BaTi2F11 (Ima2) was studied in r²SCAN, where its magnetic polarization J equals 0.048 T.
Within r²SCAN, trigonal LaYNpO6 (P-31c, #163) is found to have a magnetic polarization J of 0.082 T.